Computed values

1. orthorhombic NaSbSTe (No. 25): SCAN near-Fermi-level density of states (DOS, window half-width ≈ 0.4 eV) 0.207 states/eV per atom
2. cubic CaSrSn2O6 (No. 225): PW91 wavenumber of the lowest-lying optical phonon at the Brillouin zone centre (negative if imaginary) -219.1 cm⁻¹
3. orthorhombic Nb2WVO8 (No. 35): r2SCAN meta-GGA cell length a 6.718 Å, b-axis lattice constant 6.848 Å, cell length c 5.873 Å, ρ 6.744 g/cm3, average nearest-neighbor distance 1.968 Å, minimum first-shell distance around W 1.946 Å
4. monoclinic GaAl3PAs3 (No. 8): WC calculated bandgap 1.31 eV
5. monoclinic Ta5NbV2C8 (No. 10): r2SCAN meta-GGA minimum first-shell distance around Nb 2.208 Å, longest Nb–X distance (X = first-shell neighbor) 2.215 Å
6. rhombohedral TaNb3VN5 (No. 160), at 6 GPa: DFT (PBEsol) near-Fermi-level density of states (DOS, window half-width ≈ 0.2 eV) 0.514 states/eV per atom
7. ZrTiSiGe (Pm): PET-OMAD-S (machine-learned potential) cell volume per atom 16.5 Å^3/atom
8. tetragonal RuCuAl4 (No. 97): r2SCAN meta-GGA (remark: doubtful: it includes the strain energy of another functional's geometry) ΔHf -0.32 eV/atom
9. Bi2Se2ICl (Pmn21): DFT-LDA hole conductivity effective mass (directional harmonic mean) 0.759 m_0
10. tetragonal CoNiZnSn (No. 99), -1.2% biaxial strain in the (001) plane: DFT (PBE) magnetic moment per atom 0.19 Bohr magnetons per atom
11. tetragonal RuCo2NiSi8 (No. 123), at 8 GPa: DFT (PBEsol) near-Fermi-level density of states (DOS, window half-width ≈ 0.4 eV) 0.333 states/eV per atom
12. orthorhombic Rb2TaNbO6 (No. 25), at 20 GPa: DFT (PBEsol) (remark: doubtful) hole conductivity effective mass (directional harmonic mean) 1.309 m_0
13. TiN: DFT-LDA near-Fermi-level density of states (DOS, window half-width ≈ 0.2 eV) 0.389 states/eV per atom, average Fermi velocity 7.479 10⁵ m/s, Hill-averaged shear modulus GH 216.3 GPa, VRH-averaged elastic modulus E 531.2 GPa, elastic tensor component C11 704.5 GPa, elastic tensor component C12 136.2 GPa [lab value: shear modulus = 176.2 GPa, Young's modulus = 350 GPa, C11 = 625 GPa (cubic), C12 = 165 GPa (cubic)]
14. tetragonal CdAlGaS4 (No. 82), -3% biaxial strain in the (110) plane: DFT (PBE) calculated direct band gap 2.337 eV
15. monoclinic Sc3GaAl2N6 (No. 8), +1.12% shear strain between [100] and [001]: DFT (PBE) hole conductivity effective mass (directional harmonic mean) 1.583 m_0
16. rhombohedral GaAlNP (No. 160): DFT (PBE) cell length a 3.550 Å, cell length c 17.53 Å, ρ 3.689 g/cm3, average nearest-neighbor distance 2.050 Å
17. 2H-CuGaO2: DFT-LDA calculated bandgap 0.95 eV [lab value: CuGaO2 (delafossite): optical gap = 3.6 eV (direct absorption edge)]
18. tetragonal Cd2SiGeAs4 (No. 82): WC ΔHf -0.07 eV/atom
19. Ag5FeO4 (Aea2): PBE+U ΔHf -0.55 eV/atom
20. orthorhombic RuB2 (No. 59), +1% uniaxial strain along [001]: DFT (PBEsol) near-Fermi-level density of states (DOS, window half-width ≈ 0.2 eV) 0.218 states/eV per atom, elastic strain energy 1.877 meV/atom, uniaxial normal stress (compression negative) 6.623 GPa
21. tetragonal PbTi2SnO6 (No. 99): LAK (remark: doubtful) electron effective mass m* 1.19 m_0
22. tetragonal ThSbTe (No. 129): SevenNet-0 (machine-learned potential) wavenumber of the lowest-lying optical phonon at the Brillouin zone centre (negative if imaginary) 40.77 cm⁻¹
23. hexagonal ScV3As5 (No. 189), at 4 GPa: DFT (PBEsol) cell volume per atom 21.6 Å^3/atom
24. orthorhombic SnGe (No. 51), +2.25% shear strain between [100] and [010]: PET-OMAD-S (machine-learned potential) elastic strain energy 0.779 meV/atom, shear component of the stress tensor 0.377 GPa
25. Cd2ZnTe3 (I-4m2), -3% biaxial strain in the (001) plane: DFT (PBE) calculated direct band gap 0.687 eV
26. CuAlNCl (R3m): vdW-DF-cx near-Fermi-level density of states (DOS, window half-width ≈ 0.2 eV) 0.468 states/eV per atom
27. tetragonal LiBiGe2O6 (No. 123): DFT (PBE) cell length a 3.774 Å, cell length c 7.675 Å, ρ 6.946 g/cm3, average nearest-neighbor distance 2.035 Å
28. tetragonal Ba2ZrTaO6 (No. 123): DFT (PBE) near-Fermi-level density of states (DOS, window half-width ≈ 0.2 eV) 0.199 states/eV per atom, Hill-averaged shear modulus GH 89.95 GPa, VRH-averaged elastic modulus E 227.6 GPa, elastic tensor component C11 316.2 GPa, elastic tensor component C12 87.47 GPa, elastic tensor component C13 84.88 GPa
29. TiP2S6 (Fdd2): DFT-LDA calculated bandgap 1.34 eV
30. Y2InGaO6 (R3), at 16 GPa: r2SCAN meta-GGA ΔV/V0 -8.086 %
31. monoclinic Ta3NiSi4 (No. 6): PET-OMat-S (machine-learned potential) (remark: without LO-TO splitting) maximum zone-center phonon frequency (no LO-TO splitting) 456 cm⁻¹
32. orthorhombic ScAlN2 (No. 31), Pm order with 50% unlike pairs: DFT (PBE) total-energy difference E − E(ordered P3m1) -48.18 meV/atom